1. Ta2Nb10Sn3As [Pmmm], Pb substituting for Sn (next to 10 Nb and 2 Ta), 1 in 6: BEEF-vdW (remark: doubtful: it includes the strain energy of another functional's geometry) substitution energy 1.3 eV
2. Cu2HfRb2Te4 [C2/m], As_{Te} center (3-fold site), 4.17% As doping: r²SCAN DOS near EF (about ±0.4 eV) 0.141 states/eV per atom